Simulation summary

Ruddlesden-Popper form of Ca₃Ti₂O₇, (001) film at +2% biaxial strain, space group Cmc21, the ideal Ruddlesden-Popper cell's axes a ≤ b, single domain at 0 K and fixed strain
functional: r²SCAN+rVV10 with PBEsol's Born charges and ε∞
remark: this method missed its lab check; the cell is polar, so this may be a frozen ferroelectric's response
average static dielectric constant: 51.4
static relative permittivity along the film normal: 22.7
zero-frequency relative permittivity along a: 65.8
static relative permittivity along the b axis: 65.8
c-axis static κ: 22.7